Computed values

| Crystal | Space group | System | Theory | Remark | Result |
|---|---|---|---|---|---|
| CrIr3 | Pm-3m | +3% strain applied along the [111] axis | HSE06 | doubtful | total magnetic moment per atom 0.3 Bohr magnetons per atom |
| InAl3As2P2 | P3m1 | - | PET-OMat-S (machine-learned potential) | - | lowest optical phonon frequency at Γ (imaginary shown as negative) 51.05 cm^-1 |
| hexagonal HfRuP | - | - | r2SCAN | - | volume per atom 15 A^3/atom |
| K4SeS5 | Cm | - | PET-MAD-S 1.6 (machine-learned potential) | - | enthalpy of formation -1.0 eV/atom |
| Ca4CoCuAg2N2 | I4/mmm | - | r2SCAN | - | volume per atom 18 A^3/atom |
| Hf3ZrSe8 | P-3m1 | - | rVV10 | - | volume per atom 26 A^3/atom |
| AgAlF6 | R-3 | - | SevenNet-0 (machine-learned potential) | - | bulk modulus B_0 32 GPa |
| AlSiP | P3m1 | -1.5% biaxial strain in the (0001) plane | PBEsol | without LO-TO splitting | highest Γ-point phonon frequency 507 cm^-1 |